Relaxed structures from a DFT study of interstitial Pt in Al7BN8 (Cm)

They can include metastable forms and reference structures, such as a clean host or a free molecule. Learned potentials proposed many of the starting structures, and made any amorphous part.

A periodic cell (Al105B15N120Pt, charge -3, atomic moments summing to 0.4 μB), relaxed in r2SCAN with forces of up to 0.11 eV/Å left:
241
Lattice="9.7746 -9.1373 5.2844 -9.7746 -9.1373 -5.2844 4.8652 -9.1373 -10.5552" pbc="T T T"
Al -4.826 -16.738 -13.197
Al 0.091 -22.826 -13.121
N -1.857 -19.666 -13.138
Al 0.061 -19.747 -13.147
N -1.856 -16.873 -13.149
Al -2.397 -15.219 -12.364
N 0.764 -21.244 -12.269
B -2.437 -18.292 -12.348
N 0.646 -18.239 -12.269
N -4.239 -15.218 -12.346
N 0.83 -15.225 -12.326
N -1.924 -18.286 -10.796
N -1.897 -12.151 -10.785
N -1.757 -15.211 -10.655
N 3.012 -15.227 -10.703
N 3.146 -24.362 -10.609
N 2.975 -21.236 -10.61
Al -4.915 -15.216 -10.632
Al 0.125 -15.227 -10.572
Al -0.001 -12.202 -10.585
Al 0.118 -21.286 -10.53
Al -0.025 -18.253 -10.534
N 3.149 -18.238 -10.536
N 3.138 -12.214 -10.545
N -4.308 -16.729 -9.754
Al -2.427 -16.734 -9.827
Al -2.419 -13.694 -9.822
N 5.491 -25.917 -9.681
Al 2.505 -22.861 -9.71
N 5.494 -22.806 -9.68
N 5.522 -19.807 -9.681
N 0.637 -16.743 -9.662
N 5.552 -16.717 -9.666
N -4.298 -13.705 -9.743
N 0.627 -13.694 -9.662
Al 2.502 -13.699 -9.657
N 5.535 -13.733 -9.66
N 5.501 -10.641 -9.676
N 0.618 -19.751 -9.645
Al 2.489 -19.713 -9.622
Al 2.504 -16.758 -9.645
N 0.597 -10.717 -9.639
Al 2.482 -10.742 -9.633
N -1.949 -16.551 -8.058
N -1.874 -13.706 -8.055
Al -4.874 -13.632 -7.967
Al 4.947 -22.836 -7.912
N 7.926 -22.705 -7.864
N 7.933 -19.919 -7.857
Al 4.984 -19.765 -7.906
Al 0.005 -19.691 -7.882
Al -0.001 -16.809 -7.894
Al 5.001 -16.753 -7.888
Al 0.054 -13.756 -7.88
Al 4.98 -13.701 -7.884
Al -4.8 -10.664 -7.884
Al 0.07 -10.672 -7.864
Al 4.961 -10.684 -7.904
N 3.031 -22.957 -7.842
N 3.085 -19.648 -7.812
N 3.096 -16.859 -7.817
N 7.952 -16.617 -7.815
N 7.942 -13.83 -7.808
N 3.057 -13.595 -7.814
N -6.718 -10.771 -7.839
N 3.045 -10.809 -7.813
N -1.841 -10.537 -7.808
N 3.033 -7.482 -7.844
B -2.614 -15.174 -7.568
N -4.23 -15.195 -7.24
N 0.647 -21.27 -7.052
N 5.713 -21.304 -7.073
B 7.351 -21.291 -7.065
N 5.693 -9.143 -7.079
Al 2.487 -21.286 -7.036
N 10.435 -21.347 -7.014
N 0.938 -18.263 -6.998
B 2.514 -18.267 -6.993
N 5.59 -18.268 -7.026
Al 7.427 -18.272 -7.013
N 10.537 -18.345 -6.99
N 0.643 -15.267 -6.983
Al 2.493 -15.247 -6.993
N 5.74 -15.224 -7.036
B 7.369 -15.222 -7.021
N 10.482 -15.225 -7.033
B -7.316 -12.169 -7.044
N -4.227 -12.185 -7.024
Al -2.383 -12.205 -6.99
N 0.83 -12.204 -7.034
B 2.477 -12.197 -7.01
N 5.568 -12.182 -7.03
Al 7.41 -12.174 -7.007
N -4.036 -9.139 -7.04
B -2.408 -9.146 -7.023
N 0.667 -9.14 -7.031
Al 2.505 -9.142 -7.03
Pt -1.987 -15.194 -5.743
N 3.081 -18.287 -5.411
N 7.904 -15.224 -5.426
N -6.768 -12.178 -5.444
N 3.043 -12.166 -5.436
N -1.883 -9.12 -5.43
N 2.966 -6.081 -5.444
N 3.131 -21.306 -5.308
Al 5.002 -21.291 -5.328
N 12.735 -18.354 -5.325
Al 0.179 -18.266 -5.277
Al 4.949 -18.277 -5.303
N 8.022 -18.28 -5.266
Al 9.895 -18.301 -5.251
N 3.174 -15.228 -5.274
Al 5.045 -15.227 -5.285
Al 9.814 -15.223 -5.321
Al -4.865 -12.173 -5.294
Al 0.157 -12.185 -5.267
Al 4.927 -12.172 -5.308
N 8.016 -12.167 -5.267
Al 5.005 -9.152 -5.324
N -6.621 -9.136 -5.304
Al -4.746 -9.13 -5.288
Al 0.012 -9.136 -5.309
N 3.132 -9.139 -5.304
Al 0.14 -6.085 -5.296
N -1.726 -12.152 -5.244
Al 0.217 -15.235 -5.07
N 0.637 -19.835 -4.384
Al 2.514 -19.815 -4.398
N 5.527 -19.785 -4.378
Al 7.403 -19.78 -4.381
Al 2.608 -16.751 -4.365
N 5.539 -16.769 -4.376
Al 7.417 -16.774 -4.389
N 10.395 -16.731 -4.389
Al 12.28 -16.721 -4.426
Al 2.597 -13.707 -4.371
N 5.526 -13.678 -4.381
Al 7.409 -13.673 -4.388
N 10.395 -13.721 -4.39
N 0.78 -13.633 -4.352
N -4.255 -10.663 -4.377
Al -2.37 -10.652 -4.368
N 5.515 -10.67 -4.389
Al 7.404 -10.666 -4.366
Al -7.262 -10.629 -4.421
N 0.639 -10.617 -4.386
Al 2.517 -10.631 -4.397
Al -7.268 -7.645 -4.424
N -4.246 -7.589 -4.383
Al -2.366 -7.579 -4.387
N 0.622 -7.631 -4.396
Al 2.499 -7.646 -4.415
N 0.612 -4.535 -4.403
Al 2.485 -4.518 -4.422
N 0.79 -16.825 -4.339
N -4.267 -13.632 -4.336
Al -2.334 -16.873 -4.137
Al -2.349 -13.568 -4.121
N -1.242 -15.232 -3.555
Al -0.025 -13.77 -2.651
Al 4.936 -7.653 -2.682
Al 9.866 -16.758 -2.611
Al -0.028 -16.684 -2.649
Al 5.005 -16.74 -2.591
Al 4.996 -13.724 -2.593
Al 9.855 -13.664 -2.614
N 7.943 -13.61 -2.55
Al 0.082 -10.675 -2.603
Al 4.997 -10.645 -2.599
N 3.069 -10.539 -2.557
N 3.034 -7.759 -2.578
Al -4.802 -7.617 -2.607
Al 0.108 -7.6 -2.607
Al -4.797 -4.566 -2.618
Al 0.108 -4.576 -2.611
N 3.012 -4.405 -2.58
N 7.954 -16.882 -2.545
N 3.116 -16.626 -2.524
N 3.108 -13.831 -2.531
N 7.872 -10.882 -2.505
N -1.829 -10.661 -2.53
N -1.814 -7.462 -2.544
N -1.812 -4.722 -2.546
N -1.907 -13.279 -2.327
Al -2.277 -15.227 -1.872
N 0.657 -18.248 -1.756
N 10.598 -15.215 -1.772
B 12.224 -15.214 -1.762
N 0.665 -12.203 -1.763
N 5.712 -12.197 -1.754
N 0.85 -9.135 -1.765
B 2.477 -9.139 -1.762
N 5.589 -9.112 -1.764
Al 7.467 -9.088 -1.793
B -2.389 -6.09 -1.758
N 0.837 -3.037 -1.763
Al 2.492 -18.251 -1.746
N 0.902 -15.226 -1.747
B 2.484 -15.225 -1.736
N 5.589 -15.233 -1.728
Al 7.423 -15.238 -1.727
Al 2.501 -12.197 -1.749
B 7.341 -12.191 -1.744
Al -2.374 -9.077 -1.702
N 0.711 -6.087 -1.747
Al 2.565 -6.086 -1.74
Al -2.362 -3.099 -1.722
B -2.431 -12.079 -1.643
N 3.031 -9.13 -0.17
N 3.023 -15.224 -0.131
N 7.882 -12.205 -0.142
Al -0.003 -18.282 -0.047
Al 0.156 -15.223 -0.033
Al 4.912 -15.228 -0.018
N 8.044 -15.232 0.002
Al 0.008 -12.165 -0.049
N 3.156 -12.178 -0.021
Al 5.031 -12.187 -0.007
Al 9.778 -12.166 -0.044
Al 0.162 -9.121 -0.008
Al 4.942 -9.127 -0.038
N 8.064 -9.14 0.011
Al 0.048 -6.09 -0.028
N 3.226 -6.082 -0.02
Al 5.165 -6.075 -0.025
Al 0.154 -3.055 -0.007
Al 2.509 -13.664 0.86
N 5.53 -13.731 0.897
Al 7.411 -13.74 0.893
Al 2.531 -10.677 0.855
N 5.528 -10.642 0.889
Al 7.415 -10.648 0.885
N 5.522 -7.664 0.933
Al 2.581 -7.57 0.874
Al 2.566 -4.605 0.884
Al 4.983 -10.697 2.669
N 7.943 -10.647 2.74
Al 9.852 -10.634 2.676
Al 5.011 -7.619 2.707
N 7.862 -8.037 2.953
B 7.337 -9.237 3.631

A periodic cell (Al42B6N48Pt, charge -4), relaxed in r2SCAN with forces of up to 0.15 eV/Å left:
97
Lattice="9.7657 0 0.0055 4.8829 -9.1373 0.0027 -0.0177 0 -10.5579" pbc="T T T"
Al 9.723 -6.108 -10.486
Al 4.912 -3.079 -10.536
N 8.03 -3.103 -10.492
Al 9.909 -3.05 -10.515
Al 5.04 -0.021 -10.535
Al 7.43 -7.474 -9.856
N 5.524 -7.631 -9.693
N 10.557 -7.638 -9.738
Al 12.396 -7.618 -9.736
Al 2.532 -4.619 -9.705
N 10.45 -4.569 -9.669
Al 7.489 -4.673 -9.571
N 5.566 -4.578 -9.635
N 5.492 -1.568 -9.603
Al 7.383 -1.603 -9.596
Al 2.513 -1.475 -9.58
N 10.395 -1.501 -9.594
N 8.511 -6.169 -8.692
Al 10.081 -7.489 -7.978
Al 5.099 -7.652 -7.853
N 12.903 -7.538 -7.876
N 3.11 -4.751 -7.879
Al 9.72 -4.688 -7.932
Al 5.002 -4.567 -7.863
Al 9.786 -1.651 -7.826
N 7.896 -1.574 -7.759
Al 4.935 -1.501 -7.817
N 7.841 -4.113 -7.68
N 3.021 -1.659 -7.721
Pt 7.848 -8.041 -7.642
B 12.325 -6.093 -7.062
N 10.458 -9.107 -6.991
N 5.584 -6.07 -6.987
N 10.728 -6.066 -7.024
Al 7.43 -5.812 -7.042
N 10.403 -3.169 -6.991
N 5.667 -2.991 -6.968
B 7.323 -2.919 -6.954
Al 12.313 -9.076 -6.943
Al 2.476 -3.264 -6.934
N 0.718 -0.203 -6.912
B 2.337 -0.483 -6.751
N 12.802 -6.13 -5.602
Al 4.878 -6.115 -5.254
N 8.068 -6.071 -5.294
Al 9.967 -6.114 -5.287
Al 9.781 -3.108 -5.259
N 7.879 -2.981 -5.338
Al 4.914 -0.024 -5.26
N 12.875 -9.099 -5.176
N 3.121 -3.185 -5.191
Al 4.987 -3.066 -5.234
N 2.994 -0.209 -5.236
Al 0.079 -0.068 -5.188
N 10.41 -7.654 -4.358
N 5.541 -7.644 -4.394
Al 7.413 -7.635 -4.443
N 5.539 -4.596 -4.373
Al 7.408 -4.576 -4.392
Al 12.344 -7.497 -4.253
N 10.431 -4.592 -4.339
Al 2.489 -1.716 -4.255
N 10.376 -1.616 -4.304
N 5.503 -1.527 -4.325
Al 7.38 -1.474 -4.304
Al 2.589 -4.77 -4.241
Al 4.895 -7.604 -2.622
Al 9.891 -7.621 -2.573
N 7.963 -7.524 -2.625
N 7.966 -4.687 -2.606
Al 4.884 -4.619 -2.614
Al 9.9 -4.606 -2.562
N 3.061 -1.645 -2.459
Al 4.968 -1.582 -2.546
N 7.934 -1.494 -2.476
Al 9.835 -1.536 -2.537
N 12.788 -7.987 -2.399
N 3.018 -4.253 -2.385
B 7.378 -6.08 -1.863
Al 12.35 -6.118 -1.886
N 5.73 -6.106 -1.81
N 5.569 -9.131 -1.736
Al 7.412 -9.117 -1.74
N 10.47 -6.117 -1.695
N 5.565 -3.109 -1.706
Al 7.408 -3.134 -1.677
B 2.506 -3.001 -1.654
N 10.591 -3.028 -1.694
N 5.713 -0.071 -1.72
B 7.385 -0.106 -1.68
N 7.866 -6.064 -0.45
N 12.979 -6.091 -0.071
N 3.035 -3.001 -0.059
N 7.935 -0.111 -0.093
N 8.057 -9.123 0.002
Al 5.072 -6.081 -0.04
Al 0.054 -0.022 -0.009

A periodic cell (Al42B6N48Pt, charge -3, atomic moments summing to 0.4 μB), relaxed in r2SCAN with forces of up to 0.16 eV/Å left:
97
Lattice="9.7657 0 0.0055 4.8829 -9.1373 0.0027 -0.0177 0 -10.5579" pbc="T T T"
Al 9.706 -6.11 -10.46
Al 4.917 -3.074 -10.533
N 8.041 -3.098 -10.5
Al 9.92 -3.058 -10.517
Al 5.052 -0.013 -10.535
Al 7.425 -7.484 -9.864
N 5.519 -7.636 -9.696
N 10.567 -7.636 -9.729
Al 12.403 -7.616 -9.703
Al 2.533 -4.621 -9.672
N 10.456 -4.57 -9.659
Al 7.49 -4.667 -9.573
N 5.565 -4.574 -9.637
N 5.498 -1.564 -9.61
Al 7.388 -1.597 -9.61
Al 2.519 -1.484 -9.596
N 10.401 -1.507 -9.601
N 8.531 -6.171 -8.695
Al 10.086 -7.483 -7.97
Al 5.11 -7.658 -7.854
Al 9.723 -4.686 -7.926
Al 5.006 -4.562 -7.864
N 12.907 -7.528 -7.837
N 3.113 -4.759 -7.84
Al 9.786 -1.654 -7.834
N 7.896 -1.574 -7.772
Al 4.938 -1.498 -7.825
Pt 7.857 -8.042 -7.651
N 7.84 -4.115 -7.686
N 3.023 -1.656 -7.737
Al 7.437 -5.815 -7.053
N 10.454 -9.106 -6.991
Al 12.308 -9.09 -6.95
N 5.59 -6.069 -7
N 10.739 -6.067 -6.997
B 12.326 -6.094 -7.023
N 10.4 -3.167 -6.99
N 5.667 -2.989 -6.971
B 7.316 -2.921 -6.965
Al 2.471 -3.247 -6.943
N 0.716 -0.204 -6.916
B 2.327 -0.478 -6.764
N 12.817 -6.13 -5.504
Al 4.912 -6.116 -5.284
N 8.056 -6.073 -5.295
Al 9.946 -6.114 -5.281
Al 9.769 -3.103 -5.265
N 7.871 -2.988 -5.339
Al 4.9 -0.028 -5.266
N 12.871 -9.121 -5.186
N 3.117 -3.163 -5.202
Al 4.986 -3.062 -5.239
N 2.985 -0.199 -5.243
Al 0.078 -0.071 -5.193
N 10.396 -7.656 -4.355
N 5.525 -7.637 -4.39
Al 7.405 -7.635 -4.447
N 5.522 -4.603 -4.37
Al 7.399 -4.578 -4.398
Al 12.302 -7.568 -4.293
Al 2.546 -4.698 -4.281
N 10.415 -4.589 -4.335
Al 2.486 -1.7 -4.263
N 10.374 -1.616 -4.307
N 5.5 -1.526 -4.328
Al 7.376 -1.487 -4.309
Al 4.949 -7.643 -2.606
Al 9.867 -7.616 -2.57
N 7.947 -7.532 -2.626
N 7.949 -4.681 -2.607
Al 4.935 -4.58 -2.598
Al 9.875 -4.613 -2.559
N 3.067 -1.68 -2.465
Al 4.977 -1.568 -2.55
N 7.941 -1.46 -2.48
Al 9.844 -1.55 -2.54
N 12.819 -7.897 -2.44
N 3.049 -4.343 -2.429
B 7.362 -6.078 -1.862
N 5.705 -6.106 -1.82
Al 12.307 -6.119 -1.787
N 10.448 -6.117 -1.682
N 5.576 -3.086 -1.701
Al 7.417 -3.112 -1.676
N 10.608 -3.053 -1.704
B 2.509 -3.038 -1.667
B 7.389 -0.07 -1.692
N 0.699 -0.018 -1.733
Al 2.54 -0.003 -1.742
N 5.729 -0.046 -1.731
N 7.846 -6.063 -0.448
N 3.038 -3.027 -0.078
N 7.939 -0.087 -0.111
N 8.068 -9.129 -0.006
Al 5.073 -6.08 -0.032
N 12.978 -6.091 -0.035
Al 0.058 -0.029 -0.006

A periodic cell (Al42B6N48Pt, charge +2), relaxed in r2SCAN with forces of up to 0.27 eV/Å left:
97
Lattice="9.7657 0 0.0055 4.8829 -9.1373 0.0027 -0.0177 0 -10.5579" pbc="T T T"
Al 9.9 -9.108 -10.537
Al 5.017 -6.12 -10.542
Al 4.912 -3.045 -10.548
N 8.029 -3.045 -10.458
Al 7.375 -4.719 -9.8
Al 7.376 -1.373 -9.8
Al 2.559 -4.584 -9.71
N 10.477 -4.603 -9.721
Al 2.56 -1.509 -9.71
N 10.477 -1.488 -9.721
Al 7.4 -7.684 -9.637
N 5.516 -7.647 -9.617
N 10.398 -7.579 -9.613
Al 12.283 -7.545 -9.635
N 5.515 -4.554 -9.616
N 5.515 -1.536 -9.615
N 8.169 -5.079 -8.146
N 8.171 -1.014 -8.145
Al 10.006 -4.781 -7.972
Al 10.008 -1.308 -7.972
Al 4.932 -4.614 -7.853
Pt 8.096 -3.045 -7.92
Al 4.933 -1.477 -7.852
N 7.945 -7.859 -7.776
Al 9.842 -7.652 -7.846
Al 4.959 -7.578 -7.85
N 12.828 -7.372 -7.775
N 3.01 -4.648 -7.814
N 3.013 -1.447 -7.814
N 10.157 -3.046 -7.068
N 5.774 -9.073 -6.972
B 7.366 -9.115 -6.963
Al 12.278 -8.985 -6.978
Al 7.395 -6.245 -6.982
N 10.655 -6.153 -6.969
N 5.563 -6.072 -6.976
B 12.247 -6.115 -6.96
Al 2.46 -3.046 -7.018
N 5.564 -0.019 -6.975
N 5.685 -3.044 -6.867
B 7.018 -3.047 -6.298
N 12.764 -6.077 -5.387
N 2.999 -0.017 -5.392
Al 4.997 -9.127 -5.252
Al 9.765 -9.135 -5.258
Al 4.882 -6.096 -5.262
N 8 -6.085 -5.251
N 3.018 -3.046 -5.268
Al 9.88 -6.101 -5.25
Al 9.706 -3.046 -5.215
N 8 -0.007 -5.25
Al 4.855 -3.046 -5.096
N 7.77 -3.047 -5.091
N 5.503 -7.589 -4.363
Al 7.38 -7.609 -4.371
N 10.386 -7.639 -4.361
Al 12.262 -7.621 -4.368
Al 2.457 -4.559 -4.355
N 10.347 -4.545 -4.368
Al 2.456 -1.534 -4.355
N 10.347 -1.546 -4.367
N 5.456 -4.6 -4.316
N 5.456 -1.493 -4.314
Al 7.324 -4.699 -4.226
Al 7.325 -1.394 -4.225
N 12.814 -7.725 -2.553
Al 4.962 -7.622 -2.591
Al 9.846 -7.606 -2.589
N 7.932 -7.507 -2.556
Al 9.851 -4.588 -2.568
Al 9.852 -1.503 -2.567
N 7.937 -4.715 -2.461
Al 4.94 -4.568 -2.531
N 3.035 -4.434 -2.53
N 3.034 -1.66 -2.531
Al 4.94 -1.523 -2.53
N 7.94 -1.379 -2.461
N 10.6 -3.045 -1.757
N 5.567 -9.123 -1.738
Al 7.399 -9.135 -1.713
N 10.602 -9.123 -1.731
B 12.247 -9.069 -1.726
B 7.365 -6.162 -1.729
N 5.72 -6.104 -1.735
N 10.45 -6.104 -1.737
Al 12.282 -6.095 -1.711
B 2.476 -3.047 -1.744
N 5.573 -3.045 -1.702
Al 7.405 -3.046 -1.694
N 12.778 -9.037 -0.221
N 7.895 -6.194 -0.224
N 3.05 -3.046 -0.159
Al 4.917 -9.118 -0.028
Al 9.8 -6.11 -0.026
N 12.95 -6.087 0.004
Al 9.976 -3.046 0.006
N 3.183 -0.005 -0.001

A periodic cell (Al105B15N120Pt, charge +4), relaxed in r2SCAN:
241
Lattice="9.7746 -9.1373 5.2844 -9.7746 -9.1373 -5.2844 4.8652 -9.1373 -10.5552" pbc="T T T"
N -1.835 -19.803 -13.169
Al -4.86 -16.674 -13.161
Al 0.094 -22.865 -13.118
Al 0.095 -19.776 -13.118
Al 0.091 -16.723 -13.121
Al 0.078 -13.673 -13.139
N -1.843 -16.79 -13.011
N 0.777 -21.321 -12.284
N 0.633 -18.256 -12.27
N -4.247 -15.192 -12.292
N 0.817 -15.205 -12.277
Al -2.417 -15.113 -12.252
B -2.47 -17.762 -12.005
N 2.943 -21.32 -10.682
N 2.972 -15.203 -10.662
N -1.951 -12.183 -10.699
N -1.9 -18.167 -10.647
Al -4.906 -15.221 -10.574
Al -0.074 -12.183 -10.571
N 3.124 -24.385 -10.534
Al 0.166 -21.32 -10.497
N 3.124 -18.256 -10.534
Al 0.008 -18.236 -10.542
N -1.802 -15.212 -10.531
Al 0.06 -15.232 -10.543
Al 4.861 -15.2 -10.548
Al 4.861 -9.166 -10.547
N 3.053 -12.182 -10.399
Al 2.481 -22.891 -9.653
Al 2.482 -19.749 -9.653
Al 2.479 -16.769 -9.652
N -4.288 -13.725 -9.668
Al 2.317 -13.722 -9.682
Al 2.316 -10.643 -9.682
N 5.495 -25.945 -9.63
N 5.477 -22.822 -9.647
N 5.477 -19.82 -9.647
N 0.594 -19.746 -9.645
N -4.298 -16.709 -9.624
N 0.605 -16.745 -9.633
N 5.495 -16.696 -9.63
Al -2.425 -16.648 -9.566
Al -2.414 -13.716 -9.647
N 0.488 -13.686 -9.639
N 5.647 -13.699 -9.629
N 0.487 -10.679 -9.639
N 5.647 -10.667 -9.629
Pt 4.307 -12.183 -8.707
Al 4.924 -22.836 -7.876
Al 0.057 -19.795 -7.865
Al 4.924 -19.805 -7.876
Al 9.852 -19.831 -7.855
Al 4.915 -16.83 -7.876
Al 0.076 -16.72 -7.853
Al -4.801 -13.699 -7.904
N 7.938 -13.701 -7.885
N 2.883 -13.463 -7.852
N 2.882 -10.902 -7.852
N -6.73 -10.801 -7.907
Al -4.801 -10.667 -7.904
N 3.014 -22.979 -7.819
N 7.928 -22.682 -7.811
N 7.928 -19.96 -7.812
N 3.014 -19.662 -7.819
N 3.03 -16.85 -7.817
Al 9.865 -16.78 -7.837
N -1.847 -16.602 -7.767
Al 6.037 -13.9 -7.804
N -1.893 -13.834 -7.791
Al 0.004 -13.718 -7.847
Al 0.004 -10.647 -7.848
N -1.893 -10.533 -7.791
Al 6.04 -10.466 -7.805
N 3.03 -7.517 -7.817
N 7.931 -16.714 -7.726
B -7.312 -12.183 -7.473
N 0.639 -21.32 -7.027
Al 2.475 -21.32 -7.026
N 5.691 -21.321 -7.042
B 7.323 -21.32 -7.023
N 10.466 -21.32 -6.955
Al 7.358 -18.391 -6.968
N 0.813 -18.26 -7.03
B 2.433 -18.269 -7.009
N 5.527 -18.312 -7.007
N 10.591 -18.299 -6.993
N -4.081 -15.231 -7.038
B -2.449 -15.225 -7
N 0.672 -15.199 -6.996
Al 2.522 -15.204 -7.002
N 10.407 -15.247 -6.986
N -4.245 -12.183 -7.032
Al -2.405 -12.183 -6.982
N 0.699 -12.182 -6.977
B 2.277 -12.183 -6.976
N 5.659 -12.183 -7.031
N 0.671 -9.166 -6.995
Al 2.522 -9.162 -7.001
N -4.08 -9.135 -7.039
B -2.449 -9.141 -7
N 5.806 -15.439 -6.906
Al 7.645 -12.184 -6.929
N 5.807 -8.927 -6.906
B 7.305 -15.741 -6.721
N 2.971 -18.251 -5.438
N 12.747 -18.299 -5.377
N 7.874 -15.336 -5.362
N -1.939 -15.231 -5.389
N -6.761 -12.183 -5.377
N 2.936 -12.182 -5.427
N -1.94 -9.135 -5.389
N 2.971 -6.115 -5.438
N 3.123 -21.32 -5.308
Al 5.003 -21.32 -5.289
Al 0.106 -18.262 -5.281
Al 4.868 -18.282 -5.289
Al 9.834 -18.27 -5.259
Al 9.782 -15.266 -5.257
Al -0.026 -15.223 -5.278
N 3.122 -15.209 -5.274
Al -4.83 -12.184 -5.325
Al 4.832 -12.183 -5.316
N 3.123 -9.157 -5.274
N -6.592 -9.073 -5.307
Al -4.702 -9.079 -5.29
Al -0.026 -9.143 -5.278
Al 0.106 -6.103 -5.281
N 7.972 -18.291 -5.246
Al 4.971 -15.249 -5.208
N -1.83 -12.183 -5.236
Al 0.048 -12.182 -5.22
N 8.044 -12.183 -5.199
Al 4.972 -9.116 -5.209
Al 2.478 -19.81 -4.472
Al 2.478 -4.556 -4.472
N 0.603 -19.813 -4.405
N 5.486 -19.778 -4.384
Al 7.36 -19.787 -4.363
Al -2.389 -16.803 -4.354
N 0.592 -16.724 -4.363
Al 2.47 -16.71 -4.394
Al 12.254 -16.734 -4.367
N 10.368 -13.757 -4.36
N -4.345 -13.7 -4.372
Al -2.418 -13.689 -4.356
N 0.576 -13.729 -4.354
Al 2.453 -13.73 -4.372
N 5.492 -13.673 -4.398
N -4.347 -10.667 -4.373
Al -2.418 -10.678 -4.356
N 5.492 -10.692 -4.398
Al -6.885 -10.607 -4.435
N 0.576 -10.636 -4.353
Al 2.454 -10.635 -4.372
Al 2.47 -7.656 -4.394
Al -7.269 -7.614 -4.372
Al -2.389 -7.562 -4.355
N 0.592 -7.641 -4.363
N 0.603 -4.553 -4.405
Al 7.349 -16.856 -4.281
N 5.476 -16.794 -4.339
N 10.379 -16.758 -4.348
Al 7.37 -13.697 -4.345
Al 7.369 -10.669 -4.345
N -4.278 -7.559 -4.348
Al 0.074 -16.77 -2.577
Al 9.85 -16.783 -2.568
Al 4.925 -16.737 -2.575
Al 0.049 -13.697 -2.575
Al 4.945 -13.713 -2.594
Al 9.832 -13.708 -2.58
Al 0.049 -10.669 -2.575
Al 4.945 -10.652 -2.593
Al 0.074 -7.596 -2.577
Al 4.925 -7.629 -2.575
Al 0.056 -4.608 -2.639
N 3.045 -4.427 -2.623
N -1.846 -16.897 -2.509
N 7.927 -16.901 -2.482
N 3.017 -16.626 -2.549
N 3.025 -13.835 -2.54
N -1.882 -13.584 -2.516
N 7.913 -13.599 -2.525
N -1.882 -10.782 -2.517
N 7.914 -10.766 -2.525
N 3.025 -10.532 -2.539
N 3.018 -7.74 -2.549
N -1.846 -7.469 -2.51
N -1.836 -4.682 -2.512
N 0.908 -3.045 -1.946
N 5.701 -12.183 -1.755
N 0.665 -18.3 -1.705
Al 2.5 -18.267 -1.744
Al -2.382 -15.245 -1.699
N 0.814 -15.233 -1.741
B 2.439 -15.222 -1.735
N 5.53 -15.228 -1.725
Al 7.372 -15.235 -1.692
N 10.587 -15.243 -1.745
B 12.207 -15.234 -1.724
B -2.432 -12.183 -1.708
N 0.642 -12.183 -1.725
Al 2.485 -12.183 -1.718
B 7.324 -12.183 -1.721
Al -2.381 -9.12 -1.699
N 0.814 -9.133 -1.741
B 2.439 -9.144 -1.735
N 5.53 -9.138 -1.725
Al 7.372 -9.131 -1.692
B -2.424 -6.079 -1.721
N 0.665 -6.066 -1.705
Al 2.5 -6.098 -1.744
Al -2.32 -3.045 -1.664
Al 1.082 -3.045 -0.158
N 2.976 -15.22 -0.122
N 7.857 -12.183 -0.136
N 2.976 -9.146 -0.122
Al 0.137 -15.238 0.016
Al 4.877 -15.204 -0.003
N 8.01 -15.222 0.029
Al -0.01 -12.184 -0.008
N 3.135 -12.183 -0.001
Al 5.01 -12.183 0.01
Al 9.753 -12.183 -0.029
Al 4.877 -9.162 -0.003
Al 0.137 -9.128 0.016
N 8.01 -9.143 0.029
N 3.182 -6.155 -0.022
Al 5.072 -6.15 -0.005
Al 2.496 -13.659 0.899
N 5.502 -13.72 0.922
Al 7.376 -13.725 0.91
Al 2.496 -10.707 0.898
N 5.502 -10.646 0.921
Al 7.376 -10.64 0.909
N 5.496 -7.669 0.937
Al 2.505 -7.614 0.913
Al 2.884 -4.622 0.85
Al 9.831 -10.62 2.646
N 7.939 -10.546 2.772
B 7.35 -9.149 3.564
